## a-InZnO (In:Zn = 1:3), Zn atom (bonded to 4 O; 2.22 Å from the defect) at interstitial H (charge -1; as a hydroxyl; nearest metals Zn at 2.2 Å, In at 2.4 Å, Zn at 2.5 Å, In at 2.6 Å and Zn at 2.6 Å)
r²SCAN results
remark: not checked against measurements; a learned potential made the glass; it may ionize in a larger cell; metals trap two of the electrons, and in HSE06 such forms are almost never as stable as charge +1; includes a lasting rearrangement of the glass; without the cell's charged background, about 0.2 eV higher per unit of positive charge; with the core hole its sign may differ
initial-state Zn 1s binding energy relative to the average for zinc in the defect-free film: -0.10 eV
initial-state ΔBE(Zn 1s) vs. the same atom without the defect: -0.02 eV

## bare (0001) face of cobalt, reaction [C5H7O2]* + Ru(tmm)(CO)3 → [C5H7O2]Ru(tmm)(CO)2* + CO (Ru(tmm)(CO)3 = tricarbonyl(trimethylenemethane)ruthenium) at a full inhibitor layer of acetylacetone (enol) (bound by Hacac → C5H7O2* + ½ H2; 2.7 per nm²), in-plane cell area 1.47 nm², pressure of the gas 10 Pa
transition-state theory on rev-vdW-DF2//r2SCAN+rVV10 results
remark: not checked against measurements; an unconfirmed saddle; with estimated vibrations
log10 of the surface reaction rate constant relative to the adsorbed state, k in s⁻¹, T = 250 °C: -6.9

## tantalum (Im-3m, no. 229), tensile axis [111], superimposed isotropic tension held at 2 GPa, remaining stresses relaxed, with the hydrostatically expanded crystal as the stress and strain reference
r²SCAN results
remark: the structure may change to another form before the highest stress; past the first instability in r2SCAN
volumetric strain at a tensile strain of 35%: 13.7 %
volumetric strain at a tensile strain of 37.5%: 14.8 %
volumetric strain at a tensile strain of 40%: 15.8 %
volumetric strain at a tensile strain of 42.5%: 16.2 %

## Rh4Pb5 (Fmmm, no. 69), r²SCAN geometry, a < b < c setting
HSE06 + Boltzmann transport with a constant mean free path results
remark: not checked against measurements
transverse ordinary magnetoresistance Δρ/ρ0 (three-axis mean, B × mean free path = 100 T·nm): 4.8 %
transverse ordinary magnetoresistance Δρ/ρ0 (three-axis mean, B × mean free path = 1000 T·nm): 88 %
longitudinal orbital magnetoresistance Δρ/ρ at Bℓ = 100 T nm, averaged over three axes: 2.6 %
longitudinal orbital magnetoresistance Δρ/ρ at Bℓ = 1000 T nm, averaged over three axes: 31 %

## gas-phase dissociative electron attachment e⁻ + TiCpBr2 → TiCpBr⁻ + Br
ωB97M-V//ωB97X-D3(BJ) results
remark: not checked against measurements; a ground state's spin is unsure
Eth (thermochemical, 0 K): 3.04 eV

## bare (100) face of TiN, N atom (bonded to 3 C; one of 2 alike) of intact adsorbed 1,3-dimethylimidazol-2-ylidene, adsorbed at an areal density of 0.86/nm²
RPBE ΔSCF on r2SCAN+rVV10 geometries results
remark: not checked against measurements; the hole is probably overscreened in this small cell
core-level N 1s binding-energy shift (relative to N bonded to 3 C in gaseous IMe, after adding the adsorbate-free surface's work function): -1.54 eV

## Si0.75Ge0.25 (001) 2x1, clean, fully strained to Si, in-plane strain −1.0%, reaction SiH2Cl2(g) → SiHCl2* + H* (dissociative adsorption; SiHCl2 goes to the Ge atom and H to the Si atom) at the two atoms of one dimer (bare Si and bare Ge), periodic surface cell, 2.36 nm²
r2SCAN+rVV10 results
remark: one random arrangement of the alloy
zero-point energy correction to the activation energy from the adsorbed state: -0.02 eV
zero-point correction to ETS, with the separated reactants as the zero of energy: -0.01 eV
zero-point energy correction to the adsorption energy before reaction: 0.01 eV
difference in zero-point energy between the product and the separated reactants (product minus reactants): 0.02 eV

## an isolated pair of neutral He and Sn atoms, lowest electronic state found, positive if the Sn end is positive
scalar-relativistic r2SCAN results
μ(R = 0.8 Å): -2.52 D
μ(R = 0.9 Å): -2.51 D
μ(R = 1 Å): -2.37 D
μ(R = 1.1 Å): -2.21 D
μ(R = 1.2 Å): -2.04 D
μ(R = 1.3 Å): -1.86 D

## (101) surface of α-cristobalite SiO2 with a single-silanol density of 4.9 nm⁻², Zn atom (in C2H5Zn; bonded to C, and to O of the surface) of the adsorbed product of the step O-SiMe3* + ZnEt2 → O-ZnEt* + SiMe3Et (earlier: SiMe3(NMe2) binds at O-H and loses NMe2 as HNMe2), adsorbed at an areal density of 0.61/nm²
r2SCAN ΔSCF on r2SCAN+rVV10 geometries results
remark: not checked against measurements; the product may have lower forms
core-level Zn 2p3/2 binding-energy shift (relative to Zn bonded to 2 C in gaseous ZnEt2): -0.26 eV
initial-state part of the Zn 2p3/2 shift (relative to Zn bonded to 2 C in gaseous ZnEt2): 0.21 eV
final-state (screening) part of the Zn 2p3/2 shift (relative to Zn bonded to 2 C in gaseous ZnEt2): -0.47 eV

## InGaZnO4 (P2/m), Ga on Zn's site next to a vacancy of In, with its cations ordered, in its lowest form at each charge
HSE06 results
remark: not checked against measurements
defect relaxation volume in charge state -2 at EF = E_VBM: -1.2 Å³
relaxation volume ΔV_rel of the -2 charge state, Fermi energy at the conduction band edge: -8.6 Å³
dΔE_f/dε for (001) in-plane biaxial strain (positive in tension), q = -2, εF = 0 at the VBM: 7 meV/%
slope of defect formation energy vs. tensile strain, uniaxial stress along [100], charge -2, Fermi level at the valence band edge: 22 meV/%

## nickel monoaluminide (Pm-3m, no. 221), freestanding 1.82 nm thick membrane with (110) surface orientation, made, 9 layers of atoms, upper face decorated with ordered fluorine adatoms (8.6 nm⁻²), J ∥ [001], T = 300 K
PBEsol on rescaled r2SCAN geometries results
remark: not checked against measurements
width-normalized ballistic conductance at ΔEF = -0.2 eV: 19.5 G₀/nm
width-normalized ballistic conductance at ΔEF = -0.1 eV: 20.8 G₀/nm
width-normalized ballistic conductance at ΔEF = +0.1 eV: 21.0 G₀/nm
width-normalized ballistic conductance at ΔEF = +0.2 eV: 20.2 G₀/nm

## *Co(CH3)Cl + *H → *CoCl + *CH4 on the mixed Al/Co-terminated CoAl(110) surface
RPBE//rev-vdW-DF2 results
remark: the saddle is only one stage's, and another may be higher; DFT didn't follow the whole path
ETS − EIS, with the reactants adsorbed separately as the initial state: 0.40 eV

## diamond-cubic germanium (Fd-3m, no. 227), H_i center, charge state -1, free-carrier scattering neglected
r2SCAN + T-matrix and Boltzmann transport results
remark: this method missed its lab check on dopants that give free carriers
number density of defects degrading the 300 K lattice thermal conductivity by 10%: 2.3e+19 cm^-3
number density of defects degrading the 300 K lattice thermal conductivity by 50%: 4.2e+20 cm^-3

## otherwise clean Si(001)-2×1, with its top layer of Ge, reaction H* + H* → H2(g) (recombinative desorption) at the two atoms of one dimer (Ge-H and Ge-H), 2.36 nm² cell
r2SCAN+rVV10 results
remark: other bonds change too; the surface rearranged as it relaxed
R(H-H) in the transition-state geometry, new bond: 1.08 Å
TS bond length of the shorter of the two Ge–H bonds that are cleaved: 1.70 Å
TS bond length of the longer of the two Ge–H bonds that are cleaved: 1.98 Å
νi(TS), lower bound: 1157 cm-1

## atomic N adsorbed on Al-terminated θ-CuAl2(001)
optB88-vdW//rev-vdW-DF2 results
remark: the same calculation in rev-vdW-DF2 missed its lab check
energy of formation from NH3(g) and H2(g): -0.86 eV

## Ba2Nb5O9 (P4/mmm, no. 123), r2SCAN lattice parameters and atomic positions
LAK results
ballistic conductance per unit area across the (001) plane: 0.0643 ×10¹⁵ S/m²
ballistic conductance per unit area across the (100) plane: 0.308 ×10¹⁵ S/m²
ballistic conductance per unit area across the (110) plane: 0.284 ×10¹⁵ S/m²
ballistic conductance per unit area across the (101) plane: 0.292 ×10¹⁵ S/m²
ballistic conductance per unit area across the (111) plane: 0.278 ×10¹⁵ S/m²

## the reaction RuCl(CO)* → Ru(CO)* + Cl* on Ru/Si-terminated CsCl-type RuSi(110)
optB88-vdW//rev-vdW-DF2 results
remark: the same calculation in rev-vdW-DF2 missed its lab check
forward barrier Ea,fwd, referenced to the adsorbed reactant: 0.86 eV

## AP-stacked bilayer SnS2 along the sliding path from AbC AcB to AbC BaC, under -4% biaxial strain, stacking listed bottom to top, anions in uppercase
LDA results
remark: the same calculation in r2SCAN+rVV10 missed its lab check
shear domain wall thickness in the FK model: 3.85 nm

## niobium (Im-3m, no. 229), freestanding 1.41 nm thick membrane with (110) surface orientation, made, 6 monolayers
RPBE on rescaled r2SCAN geometries results
remark: not checked against measurements
energy per atom relative to the bulk crystal at 0 K: 0.316 eV atom⁻¹
excess energy per unit nominal surface area at 0 K: 1.92 J m⁻²

## gas-phase dissociative electron attachment e⁻ + Si(vinyl) → Si⁻ + C2H3
PBE0-D3(BJ)//ωB97X-D3(BJ) results
remark: not checked against measurements
Eth (thermochemical, 0 K): 2.02 eV

## CH2CHC(O)CHC* + O* → CHCHC(O)CHC* + OH* step on the (0001) surface of Ru
rev-vdW-DF2 results
dTS(C-H), breaking bond: 1.57 Å
length of the forming H-O bond in the transition state: 1.26 Å
imaginary frequency of the transition state (magnitude, rigid slab): 1508 cm-1
total net Bader charge of the adsorbed species in the TS geometry: -1.90 e
ZPVE correction to the forward barrier height: -0.17 eV

## diamond cubic silicon (Fd-3m, no. 227), H_i-C_Si, charge +1, atom: Si with 1 C at 1.98 Å and 3 Si at 2.36 to 2.41 Å, 2.0 Å from the defect
PBEsol ΔSCF on r2SCAN geometries results
remark: such values missed their lab check; one k-point can split like atoms by about 0.3 eV; the frozen core may make Si's shifts 10 to 20% too large; less sure, as charge may have moved towards the hole
Si 2p core-electron binding energy shift (ΔCEBE) relative to the pristine lattice: 0.73 eV

## bare (111) face of copper, reaction RuO4 → RuO3* + O* at a full inhibitor layer of butylamine (bound by BuNH2 → C4H10N* + ½ H2; 6.1 per nm²), less one molecule per cell,, in-plane cell area 1.48 nm², pressure of the gas 10 Pa
transition-state theory on rev-vdW-DF2//r2SCAN+rVV10 results
remark: not checked against measurements; from a constrained structure, not a true saddle; with estimated vibrations
Arrhenius activation energy Ea with the adsorbed state as initial state, T = 250 °C: 0.72 eV
log10 of the surface reaction rate constant relative to the adsorbed state, k in s⁻¹, T = 250 °C: 6.3
log10(k_rev/s⁻¹) at 250 °C: 12.6
log10 of the one-way (forward) rate per site in s⁻¹ at 250 °C, with no reverse reaction: 4.2

## gaseous LaF2, name: lanthanum difluoride
ωB97M-V//ωB97X-D3(BJ) results
remark: not checked against measurements; the ion may have a lower form
EA (adiabatic): 0.91 eV
first VDE of the corresponding monoanion: 1.02 eV

## Se_Hf in free-standing monolayer 1T-HfSe2
HSE06 results
remark: such values missed their lab check
ε(-2/0) − Ev: 1.42 eV
Ec − ε(-2/0): -0.06 eV
charge-state transition energy E(0/-2) on the absolute vacuum scale: -4.71 eV

## amorphous Ta2O5 surface bearing 4.7 OH groups per nm², reaction SiMe2(NMe2)2 → SiMe2(NMe2)* + NMe2* (SiMe2(NMe2)2 = bis(dimethylamino)dimethylsilane), in-plane cell area 1.27 nm², pressure of the gas 10 Pa
transition-state theory on HSE06-D3(BJ)//r2SCAN+rVV10 results
remark: r2SCAN+rVV10 missed its lab check on sticking probabilities; one patch of a glass that a learned potential made; the product can fall back, so it assumes a further step that takes 1 s; the slab has a lower form; with estimated vibrations
log10 of the net rate per site in s⁻¹ at 150 °C, for this reaction in the absence of competing ones: 0.5
log10 of the net rate per site in s⁻¹ at 250 °C, for this reaction in the absence of competing ones: -0.6
log10 of the net rate per site in s⁻¹ at 350 °C, for this reaction in the absence of competing ones: -2.8
log10 of the net rate per site in s⁻¹ at 450 °C, for this reaction in the absence of competing ones: -4.5

## gas-phase dissociative electron attachment e⁻ + Mo(O)EtCl → Mo(O)Et⁻ + Cl
PBE0-D3(BJ)//ωB97X-D3(BJ) results
remark: not checked against measurements; a ground state's spin is unsure
Eth (thermochemical, 0 K): 3.71 eV

## LiNbO3 (R3c), LiNbO3-type structure, in tension along [2-1-13], other stresses relaxed
r²SCAN results
σ_true (tension, ε = 1%): 1.78 GPa
σ_true (tension, ε = 2.5%): 4.26 GPa
σ_true (tension, ε = 5%): 7.70 GPa
σ_true (tension, ε = 7.5%): 9.70 GPa
σ_true (tension, ε = 8.8%): 10.1 GPa
σ_true (tension, ε = 10%): 9.82 GPa

## clean CoSi2(111) surface with Si–Co–Si trilayer termination, C atom (bonded to H, N and C) of intact adsorbed pyrrole, adsorbed at an areal density of 0.91/nm²
r2SCAN ΔSCF on r2SCAN+rVV10 geometries results
remark: not checked against measurements
core-level C 1s binding-energy shift (relative to C bonded to H, N and C in gaseous pyrrole, after adding the adsorbate-free surface's work function): -0.37 eV
initial-state part of the C 1s shift (relative to C bonded to H, N and C in gaseous pyrrole, after adding the adsorbate-free surface's work function): 2.79 eV
final-state (screening) part of the C 1s shift (relative to C bonded to H, N and C in gaseous pyrrole, after adding the adsorbate-free surface's work function): -3.16 eV

## one Mo atom on free-standing graphene with a single C vacancy, at 6% biaxial tension, where it lands, in a periodic sheet of 71 atoms
r2SCAN+rVV10 results
work function Φ from the vacuum level on the atom's side: 4.29 eV

## amorphous 1:3:6 indium-gallium-zinc oxide, O atom (neighbours Ga at 1.76 Å (which has 3 O), In at 2.08 Å (5 O), Zn at 2.11 Å (4 O); 3.23 Å from the defect) at an O vacancy (charge +2; the missing O was bonded to 2 Ga and 2 Zn; nearest metals Zn at 2.4 Å, Ga at 2.4 Å, Zn at 2.5 Å, Ga at 3.0 Å and Zn at 3.1 Å)
HSE06 ΔSCF on r2SCAN geometries results
remark: not checked against measurements; a learned potential made the glass; without the cell's charged background, about 0.2 eV higher per unit of positive charge
ΔBE(O 1s) relative to the O mean in the defect-free film: 0.40 eV

## boron nitride (F-43m, no. 216), As_B center, neutral charge state
r2SCAN + T-matrix and Boltzmann transport results
remark: this method missed its lab check
number density of defects degrading the 300 K lattice thermal conductivity by 10%: 2e+18 cm^-3
number density of defects degrading the 300 K lattice thermal conductivity by 50%: 3.3e+19 cm^-3